Calculated properties

GdFeO3-type TbVO3 (element: V) was studied in r2SCAN+U+V (U and V by linear response) (remark: 4f moments left out), where its largest moment of an atom by r2SCAN+U+V equals 1.55 μB.

Cd2MnO4 (space group Pbam) (element: Mn) was studied in r2SCAN+U+V (U and V by linear response), where its largest moment of an atom by r2SCAN+U+V equals 3.00 μB.

triplite-type Co2(PO4)F (space group C2/c) (element: Co) was studied in r2SCAN+U+V (U and V by linear response), where its largest moment of an atom by r2SCAN+U+V equals 2.67 μB.